DFT results

compound; system; method; remark; no. of slab bonds still broken at the end
bare germanium (100) with p(2×2) dimer buckling; one impact of a neutral 15 eV Ar atom, normal incidence, aimed 0.1 Å from the middle of the widest gap between the top atoms, path passing 1.88 Å from Ge 1.6 Å below the top and 0.26 Å from Ge 3.0 Å below the top, slab at 0 K; r2SCAN molecular dynamics; "not checked against measurements; one trajectory, not a mean"; 0.00